D022 TaAl3, Pb_Ta defect, 1/9 substitution by r²SCAN-L (remark: doubtful: it includes the strain energy of another functional's geometry) => energy of substitution 4.74 eV
Sr3Si2As4(001) [C2/c, #15], 6.2 Å thick film by r2SCAN => mean nearest-neighbor separation 2.581 Å, film thickness (nucleus to nucleus) 3.632 Å, minimum interatomic distance 2.270 Å